Crystal	Symmetry	Method	Calculated paramagnetic-phase band gap from dynamical mean-field theory [eV]	max. local √⟨m_z²⟩ (DMFT) [μ_B]	Local magnetic moment at long times in dynamical mean-field theory [μ_B]
TaMnP	Pnma	r²SCAN+DMFT at 600 K with a fixed double counting, paramagnetic	0.0	2.13	1.06